Calculated properties

HSE03 predicts that monoclinic Pb2SiGeO6 (space group Cm, no. 8) (remark: doubtful: it includes the strain energy of another functional's geometry) has an excess enthalpy over a mechanical mixture of Cm PbGeO3 and Cm PbSiO3 of 74.82 meV atom⁻¹.